Compound  Method  Result
adsorbed CCH2CH2C on Ir(111)  rev-vdW-DF2  minimum adsorbate–surface C–Ir distance 2.02 Å; longest C-C bond length in the adsorbate 1.58 Å; intra-adsorbate C–H bond length 1.10 Å
CH3N(CH2)CH3 adsorbed on the Al/Ir-terminated IrAl(110) surface  rev-vdW-DF2  minimum adsorbate–surface C–Ir distance 2.16 Å; minimum adsorbate–surface N–Al distance 2.07 Å; maximum C-N bond length within the adsorbate 1.52 Å